| Crystal | Space group | System | Method | Result |
|---|---|---|---|---|
| SrPd2Ga5 | Immm | La substituting for Sr, 1 in 4 | DFT (PBEsol) | substitution energy -0.6 eV |
| PuOCl | P4/nmm | (100) surface, 3.9 Å film | hybrid DFT (HSE06) | net moment 1.7 μB/atom |
| MgYPdAg | F-43m, #216 | - | MACE-MPA-0 (machine-learned potential) | lowest optical phonon at the zone centre (negative if imaginary) 59.63 cm⁻¹ |
| ScNbC2 | P63/mmc, #194 | - | optPBE-vdW | density of states within about 0.4 eV of the Fermi level 0.277 states/eV per atom |
| antifluorite Ca2Sn(311) surface | - | 11.3 Å thick film | DFT (r2SCAN) | work function 3.1 eV |
| In2GaTe2Se | I4mm | (100) surface, 4.2 Å film | r²SCAN+D4 | work function 5.0 eV |
| Heusler ScPd2In(110) surface | Fm-3m, #225 | 9.2 Å thick film | vdW-DF3-opt1 | work function 4.2 eV |
| UCaO4 | R-3m | neutral Ca vacancy, 24-atom cell | optB86b-vdW+U | net spin moment of the cell 2 μB; largest spin moment on one atom 0.239 μB |
| Rb2K2BeAs2(11-20) surface | R-3m, #166 | 11.4 Å thick film | PET-OMAD-S (machine-learned potential) | surface energy 0.3 J/m2 |
| CaHOF | Pmn21 | (010) surface, 11.1 Å film | hybrid DFT (HSE06) | surface energy 0.5 J/m2 |
| Cu8In(110) surface | I4/mmm, #139 | 11.0 Å thick film | DFT (PBEsol) | density of states within about 0.2 eV of the Fermi level 0.329 states/eV per atom |
| PtFeO2 | R-3m | - | DFT (PBEsol) | net moment 0.2 μB/atom |
| Sc4Bi2O(100) surface | I4/mmm, #139 | 8.6 Å thick film | hybrid DFT (HSE06) | calculated band gap 0.0 eV |
| GeSi11 | C222, #21 | Sb atom occupying a Ge lattice site (SbGe), sublattice concentration 1/4 | DFT (r2SCAN) | lattice constant a 5.480 Å; lattice constant b 16.41 Å; lattice constant c 5.471 Å; mean distance from the doped site to its 4 nearest neighbours 2.569 Å; change in volume per atom 0.752 % |
| TaTiP2 | Pc | - | DFT (PBEsol) | volume 15 Å³/atom |
| Pt3Cu4(100) surface | I4/mmm, #139 | 6.8 Å thick film | DFT (PBEsol) | surface energy 2.1 J/m2 |